DFT results

GaSe [P6$_3$/mmc], cleavage on the (0001) plane, β-GaS-type structure, cut between atomic planes 3.31 Å apart, with Se outermost on both sides / r²SCAN+rVV10 / normal traction T$_n$ at rigid opening δ = 1.4 Å: 0.83 GPa / normal traction T$_n$ at rigid opening δ = 1.9 Å: 0.56 GPa / normal traction T$_n$ at rigid opening δ = 2.6 Å: 0.30 GPa / normal traction T$_n$ at rigid opening δ = 3.6 Å: 0.14 GPa
TaN [P$\bar{6}$m2], cleavage on the (10-11) plane, WC-type structure, cut between atomic planes 1.59 Å apart, with Ta outermost on one side and N on the other / r²SCAN (remark: r2SCAN probably overstates the clean faces' magnetism) / normal traction T$_n$ at rigid opening δ = 1.05 Å: 36.7 GPa / normal traction T$_n$ at rigid opening δ = 1.4 Å: 14.3 GPa / normal traction T$_n$ at rigid opening δ = 1.9 Å: 5.97 GPa / normal traction T$_n$ at rigid opening δ = 2.6 Å: 2.68 GPa / normal traction T$_n$ at rigid opening δ = 3.6 Å: 1.03 GPa